First-principles data

## AgZnInSe3 (space group Cm), start: r²SCAN, carriers: holes
G0W0 from r2SCAN results
remark: or more
one-shot GW effective mass of holes in the heaviest direction: 50 mₑ